GFN1-xTB (tight binding) gives GaIn3N3As (Pm, #6) (uniaxially strained by -2.4% along [100]) an energy relative to the unstrained cell of 3.104 meV/atom and a uniaxial stress, positive in tension of -2.352 GPa.